First-principles data

* H-covered Si0.75Ge0.25(001)-2×1, coherently strained to Si (−1.0% in-plane strain), reaction SiH4(g) + H* → SiH3* + H2(g) (exchange with a surface group; the molecule's Si atom gives one of its own H atoms to the leaving group, and takes the surface's) at a surface Si atom, 2.36 nm² supercell: RPBE//r²SCAN+rVV10 (remark: not checked against measurements; one random arrangement of the alloy) adsorption energy prior to reaction, negative for binding 0.18 eV, E_rxn (separated products vs. separated reactants) 0.01 eV, E(adsorbed products) − E(separated reactants), before desorption 0.01 eV, energy of desorption of the gaseous product 0.00 eV
* monoclinic P21/c ZrO2 with uncompensated V_O on 3.12% of the O sites, lattice-matched to the (001) plane of the polar phase at +2% biaxial strain, in its own lowest-energy orientation, Zr32O62 supercell: r²SCAN+rVV10 (remark: not checked against measurements) tr(ε^S)/3 (static, relative) 19.9, static out-of-plane κ at fixed strain, long and twofold axes in the film plane 22.6, average ion-clamped dielectric constant ε∞ 5.45, lowest principal static dielectric constant at constant strain 16.6, intermediate principal value of the clamped static dielectric tensor 20.5, maximum principal static dielectric constant, strain-clamped 22.6
* Nb3B4 (Immm, No. 71), r2SCAN-optimized geometry with lattice parameters a < b < c: PBEsol + Boltzmann transport with a constant mean free path (remark: the same calculation in r2SCAN missed its lab check) normal Hall coefficient at 295 K (low field along a, negative for n-type conduction) -2.51 ×10⁻¹⁰ m³/C, ordinary Hall coefficient for B ∥ b and ωcτ ≪ 1 at 295 K (RH < 0 for electrons) -0.176 ×10⁻¹⁰ m³/C, low-field ordinary Hall coefficient RH at 295 K for B ∥ c -1.26 ×10⁻¹⁰ m³/C, ordinary RH at 295 K (low-field limit, directional average, negative if electron-like) -1.32 ×10⁻¹⁰ m³/C
* the gas-phase dissociation mmp⁺ (rearranged) → CH3OCH2C(O)CH3 + CH3⁺, parent molecule: 1-methoxy-2-methyl-2-propoxyl radical: ωB97M-V//ωB97X-D3(BJ) (remark: not checked against measurements) dissociation energy (T = 0 K) 4.51 eV
* diffusion of the As interstitial or interstitialcy along the Σ5 (001) twist grain boundary in diamond-cubic Si, charge state of the defect: 0: hybrid DFT (HSE06) (remark: not checked against measurements) segregation energy ΔE_seg measured from the same defect in the bulk Si lattice (negative = attractive) -2.12 eV
* a-Si3N4 with an areal density of 4.3 per nm² for NH2 and 4.3 per nm² for NH, (cyclopentadienyl)tris(dimethylamido)hafnium adsorbed on a full inhibitor layer of CF3COOH (bound by CF3COOH + NH2* → C2O2F3* + NH3; 3.4 per nm²), less one molecule per cell,, surface cell area 1.16 nm²: ωB97M-V//r²SCAN+rVV10 (remark: not checked against measurements; one patch of a glass that a learned potential made; the slab has a lower form) ΔE_ads for the molecularly adsorbed state (negative = stable) -1.11 eV
* α-quartz silica (P3221, No. 154), tin-magnesium pair (SnSi–MgSi), net spin moment: 0 μB for charge 0, 1 μB for charge -1: HISS (remark: it has rearranged away from the named sites; a lower electronic state was found; one vibration describes it poorly; the carrier changes its orbital on the way; from an extrapolated curve; such barriers missed their lab check, and real ones can be far lower) classical thermal barrier for electron capture from the 1D configuration-coordinate model, starting charge state 0 0.01 eV
* scission of surface-bound MoO(CH3)F3 into surface-bound MoOF3 and CH3 on Mo(110): RPBE//rev-vdW-DF2 energy barrier for the surface reaction from the adsorbed initial state 0.36 eV
* wurtzite ZnO(0001) film sandwiched between Si-terminated NiSi2(111) electrodes under short-circuit conditions, 8 cation planes thick, fluorite-type NiSi2 strained to fit the film, abrupt single-domain model, planes counted from the interface that the polarization points away from: r²SCAN+rVV10 (remark: not checked against measurements) out-of-plane polar displacement of cations relative to anions in cation layer 7 0.64 Å, out-of-plane polar displacement of cations relative to anions in cation layer 8 0.70 Å
* SrPt5 (P6/mmm, No. 191), r2SCAN-relaxed structure: PBEsol + Boltzmann transport with a constant mean free path (remark: the same calculation in r2SCAN missed its lab check; the mean Hall coefficient's sign depends on the scattering that is assumed) normal Hall coefficient at 295 K (low field along a, negative for n-type conduction) -2.42 ×10⁻¹⁰ m³/C, low-field ordinary Hall coefficient RH at 295 K for B ∥ c -0.242 ×10⁻¹⁰ m³/C, ordinary RH at 295 K (low-field limit, directional average, negative if electron-like) -1.69 ×10⁻¹⁰ m³/C
* clean (0001) surface of ruthenium, Zr atom (bonded to 4 N, and to Ru of the surface) of intact adsorbed Zr(NMe2)4, coverage = 0.99/nm2: PBEsol ΔSCF on r²SCAN+rVV10 geometries (remark: its lab check passed, but had no case like this; its calibration, in a metal, may not carry over; less sure for a transition metal in a compound) binding energy Eb of the zirconium 3d5/2 level with respect to the Fermi energy after calibration to one experimental line 179.68 eV
* the gas-phase reaction RuCp2 + Si(OH)3(Si(OH)3) → Ru(Si(OH)3)Cp + Si(OH)3(cyclo[CHCHCHCHCH]), second reactant: a molecular model of an oxygen vacancy, which is an Si-Si bond; surface modeled: silica: PW6B95-D3(BJ)//ωB97X-D3(BJ) (remark: not checked against measurements; the new group bends back onto the metal, which a surface may not allow) 298 K reaction enthalpy 283.7 kJ mol⁻¹
* the gas-phase dissociative ionization e⁻ + SnMe3Br → SnMe3⁺ + Br + 2 e⁻: r²SCAN-D4//ωB97X-D3(BJ) (remark: not checked against measurements) thermodynamic threshold energy at 0 K 10.09 eV
* the gas-phase ligand exchange GeCl4 + AlI3 → GeCl3I + AlClI2: ωB97X-D3(BJ) reacting Ge-Cl bond length in reactant 1 2.11 Å, Mayer bond order of the first reactant's reacting germanium–chlorine bond 1.12, net charge on the Ge atom in reactant 1 by Hirshfeld partitioning 0.42 e, R_Al–I (reacting bond in reactant 2) 2.43 Å, Al–I Mayer bond order in the second reactant (reacting bond) 1.29, Hirshfeld (stockholder) charge of aluminum in the second reactant 0.35 e
* HfO2 (polar orthorhombic Pca2₁) doped with Sr on 3.12% of the cation sublattice and charge-balanced by vacancies on 1.56% of O sites, epitaxially strained to the (001) plane of the polar phase at -1% biaxial strain, in its own lowest-energy orientation, single Hf31SrO63 SQS: r²SCAN+rVV10 (remark: not checked against measurements) minimum pseudocubic lattice parameter 4.972 Å, intermediate-length cell edge in the pseudocubic setting 5.100 Å, longest pseudocubic lattice constant 5.191 Å
* bixbyite indium oxide, palladium on the indium site (PdIn), In(S6) site, q = +1, without phonon-carrier scattering, n_def = 1e20 cm⁻³: PBEsol (partly with r²SCAN force constants) + T-matrix and Boltzmann transport (remark: the same calculation in r2SCAN missed its lab check on dopants that give free carriers; the defect's scattering is probably a little low) defect contribution to the mean phonon scattering rate at 0.5 THz 0.022 ns⁻¹, defect contribution to the mean phonon scattering rate at 1 THz 0.30 ns⁻¹, defect contribution to the mean phonon scattering rate at 1.5 THz 1.2 ns⁻¹, defect contribution to the mean phonon scattering rate at 2 THz 3.6 ns⁻¹, defect contribution to the mean phonon scattering rate at 3 THz 25 ns⁻¹, defect contribution to the mean phonon scattering rate at 4 THz 39 ns⁻¹
* one Co ad-atom on Co(0001), θ_C = 1/4: RPBE (remark: not checked against measurements; the added element's arrangement is assumed) ΔE_hop, easy direction 0.868 eV
* bare tungsten(110), reaction SiH2I2 → SiH2I* + I* at a full inhibitor layer of aniline (bound by aniline → C6H6N* + ½ H2; 2.0 per nm²), less one molecule per cell,, in-plane cell area 1.48 nm², pressure of the gas 10 Pa: transition-state theory on r²SCAN+rVV10 (remark: not checked against measurements; an upper limit; with estimated vibrations) log10 of the reactive sticking coefficient at 400 °C 0.0
* alpha-alumina, carbon-carbon pair (CO–CO), charge +2, atom: C with 1 C at 1.25 Å and 3 Al at 2.01 to 2.13 Å, part of the defect: r²SCAN ΔSCF (remark: such values missed their lab check) C 1s BE shift due to initial-state effects, relative to the C-on-Al defect at q = +1 -6.41 eV
* SnH4 adsorbed on bare Cu(111), coverage 1.14 per nm², reacted: split into SnH2 (on Cu) and 2 × H (on Cu), 2 Sn-H bonds opened: RPBE (remark: the same calculation in r2SCAN+rVV10 missed its lab check) E_ads for reactive adsorption from the gas phase (negative if exothermic) -0.81 eV
* near-interface trivalent silicon (two Si back bonds, one O back bond), HfO2/SiO2 bilayer on Si(001), 0.6 Å into the Si from interface 1, the upper (001) face of Si against SiO2, total charge +1, reaction: Si-H + H in a bond of the channel → bare Si + H2: r²SCAN + transition-state theory with a kT/h prefactor (remark: one path at one site in one model; the reactants have a lower arrangement; the same calculation in HSE06 missed its lab check) log10(k_forward [s⁻¹]), ZPE included, at 125 °C 2.9, log10(k_forward [s⁻¹]), ZPE included, at 400 °C 7.2
* hafnium oxide (Pca21, No. 29), carbon on the oxygen site (CO), charge -1, spin 1/2, on the O site with 4 Hf at a mean 2.18 Å, about C1 symmetry, nucleus: Hf with 6 O at 2.09 to 2.31 Å and 1 C at 2.21 Å, 2.21 Å from the atom with the most spin: r²SCAN on HSE06 geometries (remark: the electron may be partly the host's own; the isotropic part lacks core polarization) Hf-177 isotropic HFCC 79.1 MHz, ¹⁷⁷Hf anisotropic hyperfine parameter b (A∥ = a + 2b) 11.5 MHz
* the gas-phase dissociation MgClBr⁻ → MgCl⁻ + Br: ωB97M-V//ωB97X-D3(BJ) (remark: not checked against measurements) dissociation energy (T = 0 K) 3.49 eV
* ZrO2 (polar orthorhombic Pca2₁) doped with Sc on 6.25% of the cation sublattice and charge-balanced by vacancies on 1.56% of O sites, (001) film with εxx = εyy = +1% in the film plane, one Zr30Sc2O63 SQS supercell, homogeneous reversal via space group Pbcm, O atoms traversing the cation planes: r²SCAN+rVV10 mean anion displacement relative to the cations 0.721 Å, effective charge of an anion over its travel -2.04 e